Calculated properties

MgCdSe2 in R3m, on the lattice of MgZnSe2; DFT-PBE (remark: without LO-TO splitting); highest optical phonon frequency at Γ: 316 cm⁻¹
BTaC<sub>2</sub> in P3m1; PET-OMat-S (machine-learned potential) (remark: without LO-TO splitting); highest optical phonon frequency at Γ: 728 cm⁻¹
NiCuAl in F-43m; EAM (force field) (remark: without LO-TO splitting); highest optical phonon frequency at Γ: 260 cm⁻¹
rock-salt VC, P = 15 GPa; PET-MAD-S 1.6 (machine-learned potential) (remark: without LO-TO splitting); highest optical phonon frequency at Γ: 589 cm⁻¹
GeSn<sub>2</sub>N<sub>4</sub> in I-42d; PET-OMat-S (machine-learned potential) (remark: without LO-TO splitting); highest optical phonon frequency at Γ: 746 cm⁻¹
SiS2-type BeCl<sub>2</sub>, under biaxial strain of -2% in the (100) plane; r²SCAN+D3(BJ) (remark: without LO-TO splitting); highest optical phonon frequency at Γ: 711 cm⁻¹
ordered W<sub>0.5</sub>Mo<sub>0.5</sub>S<sub>2</sub>, 2D form; DFT-PBE (remark: without LO-TO splitting); highest optical phonon frequency at Γ: 447 cm⁻¹
B2 CoAl, +4.5% uniaxial strain parallel to [111]; SevenNet-0 (machine-learned potential) (remark: without LO-TO splitting); highest optical phonon frequency at Γ: 257 cm⁻¹
MoTe<sub>2</sub>, 2D form, +4.8% uniaxial strain along the shortest lattice vector; DFT-PBE (remark: without LO-TO splitting); highest optical phonon frequency at Γ: 276 cm⁻¹
In5P4As in R3m; PET-MAD-S 1.6 (machine-learned potential) (remark: without LO-TO splitting); highest optical phonon frequency at Γ: 334 cm⁻¹
Si5C3Ge2 in I-4m2; PET-MAD-S 1.6 (machine-learned potential) (remark: without LO-TO splitting); highest optical phonon frequency at Γ: 739 cm⁻¹
WS<sub>3</sub> in Pm-3m, ε<sub>biax</sub> = +2.4% in the (111) plane, all other strains zero; optB88-vdW (remark: without LO-TO splitting); highest optical phonon frequency at Γ: 310 cm⁻¹